{"compound": "gas-phase dissociative ionization e⁻ + ScCl2(NEt2) → ScCl2 + NEt2⁺ (rearranged) + 2 e⁻", "method": "B2GP-PLYP-D3(BJ)//ωB97X-D3(BJ)", "remark": "not checked against measurements", "thermochemical threshold at 0 K [eV]": 9.21}
{"compound": "gas-phase DI process e⁻ + GeCl₃(NCO) → 2e⁻ + GeCl₃⁺ + NCO", "method": "CCSD(T)//ωB97X-D3(BJ)", "remark": "not checked against measurements", "thermochemical threshold at 0 K [eV]": 12.46}
{"compound": "gas-phase dissociative ionization e⁻ + YCl2(NEtMe) → YCl2⁺ + NEtMe + 2 e⁻", "method": "CCSD(T)//ωB97X-D3(BJ)", "remark": "not checked against measurements", "thermochemical threshold at 0 K [eV]": 10.53}
{"compound": "gas-phase ion-pair formation e⁻ + SiPhCl2 → SiPhCl⁺ + Cl⁻ + e⁻", "method": "CCSD(T)//ωB97X-D3(BJ)", "remark": "not checked against measurements", "thermochemical threshold at 0 K [eV]": 7.93}
{"compound": "gas-phase dissociative electron attachment e⁻ + NbCl5(SMe2) → NbCl4(SMe2)⁻ + Cl", "method": "B2GP-PLYP-D3(BJ)//ωB97X-D3(BJ)", "remark": "not checked against measurements", "thermochemical threshold at 0 K [eV]": 0.75}
{"compound": "gas-phase dissociative ionization e⁻ + Zr(SiMe3)(OMe)3 → Zr(SiMe3)(OMe)2 + OCH3⁺ (rearranged) + 2 e⁻", "method": "PBE0-D3(BJ)//ωB97X-D3(BJ)", "remark": "not checked against measurements", "thermochemical threshold at 0 K [eV]": 12.38}
{"compound": "gas-phase dissociative ionization e⁻ + PtCpMe3 → PtCpMe2 + CH3⁺ + 2 e⁻", "method": "PBE0-D3(BJ)//ωB97X-D3(BJ)", "remark": "not checked against measurements", "thermochemical threshold at 0 K [eV]": 12.16}
{"compound": "the gas-phase dissociative ionization e⁻ + SbH2(NEt2) → SbH(NEt2) + H⁺ + 2 e⁻", "method": "B2GP-PLYP-D3(BJ)//ωB97X-D3(BJ)", "remark": "not checked against measurements", "thermochemical threshold at 0 K [eV]": 16.10}
{"compound": "gas-phase dissociative electron attachment e⁻ + Mo(C2Me2)(CO)5 → Mo(CO)5⁻ + MeC≡CMe", "system": "C2Me2: 2-butyne", "method": "B2GP-PLYP-D3(BJ)//ωB97X-D3(BJ)", "remark": "not checked against measurements", "thermochemical threshold at 0 K [eV]": -0.74}
{"compound": "gas-phase ion-pair formation e⁻ + IrCp(NH3) → Ir(NH3)⁺ + Cp⁻ + e⁻", "method": "CCSD(T)//ωB97X-D3(BJ)", "remark": "not checked against measurements", "thermochemical threshold at 0 K [eV]": 8.76}
{"compound": "gas-phase ion-pair formation e⁻ + CuF(hfac) → Cu(hfac)⁺ + F⁻ + e⁻", "system": "hfac: hexafluoroacetylacetonato", "method": "ωB97M-V//ωB97X-D3(BJ)", "remark": "not checked against measurements", "thermochemical threshold at 0 K [eV]": 9.21}
{"compound": "the gas-phase dissociative electron attachment e⁻ + MgCl(OSiMe3) → Mg(OSiMe3) + Cl⁻", "method": "CCSD(T)//ωB97X-D3(BJ)", "remark": "not checked against measurements", "thermochemical threshold at 0 K [eV]": 1.26}